First-principles data

Q: What does r²SCAN+rVV10 give for the neutral molybdenum vacancy (VMo) (site 5 of 5) in NbWMo14 (space group P4/mmm, no. 123) (vs. pure elements, 32 atoms/cell) (remark: doubtful: it includes the strain energy of another functional's geometry)?
A: The ΔE_f is 3.5 eV.

Task: estimate the HSE06+D3(BJ) result for InGa3Te2Se2 (space group R3m, no. 160).
Answer: calculated max. energy gap near E_F 0.895 eV and calculated energy gap between occupied and unoccupied states 0.895 eV

Task: estimate the HSE12 result for antimony on the selenium site (SbSe) (site 7 of 7) in Cd4Zn4Se7Te (space group P3m1, no. 156) (14.3% Sb doping) (remark: doubtful).
Answer: net spin magnetic moment per cell 0.003 μB and maximum site-projected spin moment 0.017 μB

Task: estimate the DFT (LDA) result for neutral antisite aluminum on the indium sublattice (AlIn) (site 3 of 5) in In5Al3As4Sb4 (space group R3m, no. 160) (vs. pure elements, 64 atoms/cell) (remark: doubtful: it includes the strain energy of another functional's geometry).
Answer: ΔE_f -0.1 eV

Task: estimate the DFT-r2SCAN result for the neutral carbon vacancy (VC) (site 1 of 2) in ZrNb2C3 (space group Immm, no. 71) (30-site supercell).
Answer: DOS near E_F (about ±0.4 eV) 0.301 states/eV per atom

Task: estimate the DFT-HSE06 result for the (010) surface plane of Au4Cu5Zn (space group C2/m, no. 12) (7.7 Å thick film).
Answer: DOS near E_F (about ±0.2 eV) 0.253 states/eV per atom

Task: estimate the DFT-r2SCAN result for a neutral O vacancy (site 1 of 3) in Ba3Mn2CoO9 (space group R3m) (30-atom cell, from the pure elements) (remark: doubtful).
Answer: ΔE_f 4.6 eV

Q: What does DFT-HSE06 give for Pt3AgCu4 (space group Pmm2, no. 25)?
A: The calculated band-gap energy is 0.0 eV.

Task: estimate the rev-vdW-DF2 result for Sn8TeS7 (space group Cm, no. 8).
Answer: directionally averaged hole effective mass (harmonic mean) 1.023 m_0 and SnS–SnTe mixing energy (Pnma endmembers as reference) 24.45 meV/atom

Q: What does MACE-MPA-0 (machine-learned potential) give for the (100) surface plane of CsCo2P2 (space group I4/mmm, no. 139) (7.3 Å thick film)?
A: The surface energy per unit area is 0.9 J m-2.

Q: What does DFT-PBEsol give for YPtNi (space group P31m, no. 157)?
A: The a is 6.774 Å and the lattice constant c is 3.857 Å.

Q: What does DFT-r2SCAN give for neutral antisite copper on the vanadium sublattice (Cu_V) in VCu5Al2 (space group Pmmm, no. 47) (32-site supercell) (remark: doubtful)?
A: The net spin magnetic moment per cell is 1.99 μB.

Task: estimate the DFT-HSE06 result for Hf substituting for Zr in a sheet of ZrSe2I2 (25% Hf).
Answer: electron affinity 4.2 eV

Q: What does r²SCAN+SOC give for the (100) surface plane of LaGa2Al4 (space group Cmmm, no. 65) (4.2 Å thick film)?
A: The surface energy per unit area is 0.9 J m-2.

Task: estimate the DFT-HSE06 result for the (001) surface plane of TaNb2O6 (space group P42/mnm, no. 136) (17.5 Å thick film).
Answer: DOS near E_F (about ±0.2 eV) 0.267 states/eV per atom

Q: What does DFT-PBEsol give for Ba2Pd6GeAs (space group R-3m, no. 166) (remark: without LO-TO splitting)?
A: The highest-frequency Γ mode without LO–TO splitting is 295 1/cm.